First-principles data

PBE0-D3(BJ) predicts that gaseous GeH3(SiMe3) has a molecular dipole moment of 1.51 D, an orbital energy of the HOMO of -7.45 eV, a theoretical H-L gap of 7.11 eV, a zero-point vibrational energy (ZPVE) of 351.8 kJ mol⁻¹, a S°(298 K) of 403 J/(mol K) and a harmonic frequency of the strongest IR band of 2117 cm^-1.
PBE0-D3(BJ) gives gaseous Pt(triaz)2 (triaz: 1,3-diisopropyltriazenido) a molecular dipole moment of 0.06 D, an orbital energy of the HOMO of -5.40 eV, a theoretical H-L gap of 4.32 eV, a zero-point vibrational energy (ZPVE) of 1078.9 kJ mol⁻¹, a S°(298 K) of 671 J/(mol K) and a harmonic frequency of the strongest IR band of 1420 cm^-1.
ωB97X-D3(BJ) gives gaseous W(OSiF(OSiH3)2)Cl4 an electric dipole moment of 2.25 D.
scalar-relativistic r²SCAN gives a neutral Ca atom interacting with a neutral Mn atom in vacuum (sign convention: + for a positive Mn end, state: lowest found) a dipole moment at R = 1.8 Å of -4.37 D, a dipole moment at R = 2 Å of -4.07 D, a dipole moment at R = 2.2 Å of -4.40 D, a dipole moment at R = 2.4 Å of -0.34 D, a dipole moment at R = 2.6 Å of -0.46 D and a dipole moment at R = 2.8 Å of -0.62 D.
ωB97M-V without VV10//ωB97X-D3(BJ) gives gaseous RhI4 (name: rhodium tetraiodide) an electric dipole moment of 0.51 D.
ωB97M-V without VV10//ωB97X-D3(BJ) gives gaseous W(O)Me2 (name: dimethyloxotungsten) (remark: a ground state's spin is unsure) an electric dipole moment of 2.56 D.
ωB97M-V without VV10//ωB97X-D3(BJ) gives gaseous Si(O)Me (name: methyloxosilicon) an electric dipole moment of 4.25 D.
scalar-relativistic r²SCAN predicts that a neutral Ni atom interacting with a neutral La atom in vacuum (sign convention: + for a positive La end, state: lowest found) has a dipole moment at R = 0.3 Å of 0.26 D, a dipole moment at R = 0.35 Å of 0.47 D, a dipole moment at R = 0.4 Å of 0.13 D, a dipole moment at R = 0.45 Å of 0.19 D, a dipole moment at R = 0.5 Å of -0.08 D and a dipole moment at R = 0.6 Å of -1.26 D.
scalar-relativistic r²SCAN predicts that a neutral Ca atom interacting with a neutral Nb atom in vacuum (sign convention: + for a positive Nb end, state: lowest found) has a dipole moment at R = 1.2 Å of 0.53 D, a dipole moment at R = 1.3 Å of 0.19 D, a dipole moment at R = 1.4 Å of -0.53 D, a dipole moment at R = 1.5 Å of -1.07 D, a dipole moment at R = 1.6 Å of -1.54 D and a dipole moment at R = 1.8 Å of -3.75 D.
ωB97M-V without VV10//ωB97X-D3(BJ) predicts that gaseous ZnEt(OMe) (name: ethyl(methoxo)zinc) has an electric dipole moment of 1.68 D.
scalar-relativistic r²SCAN gives a neutral Br atom interacting with a neutral Kr atom in vacuum (sign convention: + for a positive Kr end, state: lowest found) a dipole moment at R = 2.2 Å of 2.12 D, a dipole moment at R = 2.4 Å of 2.00 D, a dipole moment at R = 2.6 Å of 1.74 D, a dipole moment at R = 2.8 Å of 1.43 D and a dipole moment at R = 3 Å of 1.10 D.
PBE0-D3(BJ) predicts that gaseous TiI4 has a molecular dipole moment of 0.00 D, an orbital energy of the HOMO of -7.77 eV, a theoretical H-L gap of 4.16 eV, a zero-point vibrational energy (ZPVE) of 8.7 kJ mol⁻¹, a S°(298 K) of 411 J/(mol K) and a harmonic frequency of the strongest IR band of 335 cm^-1.
ωB97X-D3(BJ) predicts that gaseous BH2N(C(CH3)(NCH3))(CH3) has an electric dipole moment of 4.23 D.
scalar-relativistic r²SCAN gives a neutral Br atom interacting with a neutral W atom in vacuum (sign convention: + for a positive W end, state: lowest found) a dipole moment at R = 0.8 Å of -2.91 D, a dipole moment at R = 0.9 Å of -2.21 D, a dipole moment at R = 1 Å of -1.50 D, a dipole moment at R = 1.1 Å of -2.20 D, a dipole moment at R = 1.2 Å of -1.24 D and a dipole moment at R = 1.3 Å of -0.69 D.
scalar-relativistic r²SCAN predicts that an isolated pair of neutral Na and Tc atoms (lowest electronic state found, positive if the Tc end is positive) has a dipole moment at R = 0.2 Å of -0.66 D, a dipole moment at R = 0.25 Å of 3.40 D, a dipole moment at R = 0.3 Å of 3.68 D, a dipole moment at R = 0.35 Å of 4.73 D, a dipole moment at R = 0.4 Å of 5.83 D and a dipole moment at R = 0.45 Å of 0.09 D.
ωB97M-V without VV10//ωB97X-D3(BJ) gives gaseous SiH3Ph (name: phenylsilane) an electric dipole moment of 0.94 D.